1. MgHf2Zr3N6 (space group C2/m): r2SCAN C11 475 GPa, C12 127 GPa, C13 150 GPa, C22 476 GPa, C23 152 GPa, C33 444 GPa
2. As2 C2 Ti1 V3 (space group P3m1): r2SCAN C_abs/V of a small sphere in water (400–700 nm) 15 μm²/μm³, C_abs/V of a small sphere in water (700–1350 nm) 4.3 μm²/μm³